DFT results

With GGA-PBE, we obtain for the (1 1 0) facet of gallium monoarsenide (GaAs) (16.3 Å film) an average nearest-neighbour interatomic distance of 2.477 angstrom, a vertical distance between the film's topmost and bottommost nuclei of 14.72 angstrom and a minimum interatomic distance of 2.457 angstrom.